| Crystal | Space group | Functional | Result |
|---|---|---|---|
| Cu$_{2}$GaTlS$_{4}$ (copper gallium thallium sulfide) | I-4 | MACE-MPA-0+D3(BJ) (machine-learned potential) | c$_{44}$ 33.29 GPa; Poisson's ratio from the Hill-averaged bulk and shear moduli 0.356; aggregate compressional wave velocity V$_{P}$ 4.343 km/s; polycrystalline transverse sound velocity 2.054 km/s; θ$_{D}$^el 253.1 K |
| EuCd3Zn8 | I41/amd | PBE+U | magnetic moment per atom 0.00 μ_B/atom |